Simulation summary

compound & space group & case & method & remark & result \\
\hline
monoclinic HfO2 & - & (In_Hf + H_i) complex, net spin 1 μB at charge +1 and 0 μB at charge 0 & HISS & such barriers missed their lab check, and real ones can be far lower & classical barrier for electron capture at charge state +1 (configuration-coordinate diagram) 2.36 eV \\
diamond-cubic Ge & Fd-3m & (As_Ge + C_Ge) complex, net spin 0 μB at charge +1 and 1 μB at charge 0 & DFT-r2SCAN & a lower electronic state was found; the pair isn't bound at some charges; such barriers missed their lab check, and real ones can be far lower & hole capture barrier Eb (classical, CCD, initial charge state q = 0) 0.10 eV \\
monoclinic InGaZnO4 & P2/m & (Mg_Zn + V_Zn) complex, with its cations ordered, net spin 1 μB at charge -1 and 0 μB at charge -2 & HISS & one charge is never the lowest (negative U); the carrier changes its orbital on the way; such barriers missed their lab check, and real ones can be far lower & classical barrier for electron capture at charge state -1 (configuration-coordinate diagram) 0.09 eV; Eb (Marcus), electron capture, q = -1 0.12 eV; Marcus-theory energy barrier to hole capture, initial charge -2 0.01 eV \\
ordered Hf0.5Zr0.5O2 & Pc & O_i center, net spin 0 μB at charge 0 and 1 μB at charge -1 & DFT-HSE06 & a lower electronic state was found; one charge is never the lowest (negative U); from an extrapolated curve; such barriers missed their lab check, and real ones can be far lower & classical barrier for electron capture at charge state 0 (configuration-coordinate diagram) 0.11 eV; Eb (Marcus), electron capture, q = 0 0.03 eV \\
quartz (SiO2) & P3221 & B_i center, net spin 1 μB at charge 0 and 0 μB at charge -1, in a metastable form at charge -1 & DFT-HSE06 & one charge is never the lowest (negative U); a lower electronic state was found; one vibration describes it poorly; such barriers missed their lab check, and real ones can be far lower & classical barrier for electron capture at charge state 0 (configuration-coordinate diagram) 0.07 eV; Eb (Marcus), electron capture, q = 0 0.02 eV; Marcus-theory energy barrier to hole capture, initial charge -1 1.35 eV \\
zincblende ZnS & - & N_S center, net spin 1 μB at charge 0 and 0 μB at charge -1 & DFT-r2SCAN & one vibration describes it poorly; one charge would lose its carrier to a band; from an extrapolated curve; such barriers missed their lab check, and real ones can be far lower & hole capture barrier Eb (classical, CCD, initial charge state q = -1) 0.13 eV \\
wurtzite GaN & - & (Be_Ga + V_N) complex, net spin 1 μB at charge +1 and 0 μB at charge 0 & DFT-r2SCAN & one charge is never the lowest (negative U); such barriers missed their lab check, and real ones can be far lower & classical barrier for electron capture at charge state +1 (configuration-coordinate diagram) 0.34 eV; hole capture barrier Eb (classical, CCD, initial charge state q = 0) 0.06 eV \\
beta-Ga2O3 & C2/m & Ca on Ga's site, on the Ga site with 6 O neighbours at a mean 2.00 Å, net spin 1 μB at charge 0 and 0 μB at charge -1 & HISS & such barriers missed their lab check, and real ones can be far lower & classical barrier for electron capture at charge state 0 (configuration-coordinate diagram) 1.00 eV; Eb (Marcus), electron capture, q = 0 1.17 eV \\